Calculated properties

According to r2SCAN meta-GGA, Pt2CuGa in I4/mmm has a G of 68 GPa and an elastic modulus of 184 GPa.

At the rev-vdW-DF2 level, PtGe$_{2}$Te$_{2}$I$_{4}$ in P$\bar{3}$m1, trigonal shows a formation energy of -0.3 eV atom⁻¹.